{"compound": "tr6-calcium disilicide", "method": "r2SCAN meta-GGA", "average formation energy E_f for a vacancy set [eV]": 1.01}
{"compound": "orthorhombic ZrCuSn", "space_group": "Pnma", "method": "r²SCAN+rVV10", "average formation energy E_f for a vacancy set [eV]": 1.18}
{"compound": "La2Zn12Al5", "space_group": "R-3m", "method": "r2SCAN meta-GGA", "average formation energy E_f for a vacancy set [eV]": 0.35}
{"compound": "orthorhombic Sc₂NiSi₃", "space_group": "Pmmn", "method": "r2SCAN meta-GGA", "average formation energy E_f for a vacancy set [eV]": 1.76}
{"compound": "tetragonal SrIr₂Ge₂", "space_group": "I4/mmm", "method": "r2SCAN meta-GGA", "average formation energy E_f for a vacancy set [eV]": 1.65}
{"compound": "orthorhombic LaRh₃Si₂", "space_group": "Imma", "method": "r2SCAN meta-GGA", "average formation energy E_f for a vacancy set [eV]": 1.82}
{"compound": "tetragonal SrCa₂Mg", "space_group": "P4mm", "method": "r2SCAN meta-GGA", "average formation energy E_f for a vacancy set [eV]": 1.03}
{"compound": "orthorhombic NiSn₂", "space_group": "Pnnm", "method": "r2SCAN meta-GGA", "average formation energy E_f for a vacancy set [eV]": 1.37}